Simulation summary

Compound	System	Functional	Remark	Result
amorphous HfO2 (6.7 OH per nm²) after substitution of Cl for OH at 3.3 per nm²	recoil ejection of HfCl2 from the surface, whole-group outward normal kick of HfCl2 (shared ligands counted), surface bonds 5 Hf-O + 2 Cl-Hf, Hf depth 3.39 Å below the highest atom, 1.19 nm² cell at 0 K	r²SCAN	not checked against measurements; a learned potential made the glass	energy required to fully detach neutral HfCl2 without re-optimisation of either fragment 20.48 eV
Si(111), with one H on each top Si atom, then modified (added HCl: 3.5 per nm²)	recoil ejection of SiH3 from the surface, kick along the outward normal to the group SiH3 as a whole, which has 1 Si-Si bond to the surface and whose Si lies 0.89 Å below the highest atom, 1.15 nm² cell at 0 K	r²SCAN	this method missed its lab check on differences between elements' cohesive energies	energy required to fully detach neutral SiH3 without re-optimisation of either fragment 3.02 eV
initially clean Cu(111) surface with Cl at a coverage of 18.2 × 10¹⁴ cm⁻²	recoil ejection of Cl from the surface, 0.66 nm² slab at 0 K, outermost Cl launched along the outward normal, 2 bonds to substrate Cu	PBEsol on r2SCAN geometries	the same calculation in r2SCAN missed its lab check on differences between elements' cohesive energies	E_removal (neutral Cl to infinite separation, unrelaxed) 4.08 eV
HF-modified (3.4 nm⁻²) reconstructed a-Si3N4 surface with NH2 and NH	recoil ejection of Si from the surface, kick along the outward normal to the Si atom and not to its ligands, which has 3 Si-N and 1 Si-F bonds to the surface or its ligands and lies 2.02 Å below the highest atom, 1.16 nm² cell at 0 K	RPBE on r2SCAN geometries	not checked against measurements; a learned potential made the glass	E_removal (neutral Si to infinite separation, unrelaxed) 17.20 eV
Si0.5Ge0.5(100) with OH on each dimer's Si and H on its Ge, alternating sides along the row	recoil ejection of Si(OH) from the surface, outward momentum normal to the surface imparted to the entire Si(OH) moiety, attached via 3 Si–Ge bonds with its Si lying 2.10 Å beneath the topmost atom, 1.22 nm² simulation cell, 0 K	PBEsol on r2SCAN geometries	not checked against measurements	energy required to fully detach neutral Si(OH) without re-optimisation of either fragment 5.64 eV
initially bare TiN(100), then modified (N replaced by 2 O: 2.8 per nm²)	recoil ejection of TiO3 from the surface, kick along the outward normal to the group TiO3 as a whole with ligands that it shared with its neighbours, which has 3 Ti-N and 8 O-Ti bonds to the surface and whose Ti lies 1.64 Å below the highest atom, 0.71 nm² cell at 0 K	RPBE on r2SCAN geometries	not checked against measurements	energy required to fully detach neutral TiO3 without re-optimisation of either fragment 13.58 eV
α-cristobalite SiO2(101) with 4.9 Si-CH3 per nm²	recoil ejection of Si(CH3) from the surface, outward momentum normal to the surface imparted to the entire Si(CH3) moiety, attached via 3 Si–O bonds with its Si lying 2.42 Å beneath the topmost atom, 1.63 nm² simulation cell, 0 K	HSE06 on r2SCAN geometries	not checked against measurements	energy required to fully detach neutral Si(CH3) without re-optimisation of either fragment 16.14 eV
(10-10) surface of AlN with one NH2 bonded to each surface Al and one H bonded to each surface N	recoil ejection of H from the surface, outermost H atom with 1 H-N bond to the surface, recoil along the outward surface normal, 0.93 nm² cell, 0 K	HSE06 on r2SCAN geometries	not checked against measurements	E_removal (neutral H to infinite separation, unrelaxed) 5.03 eV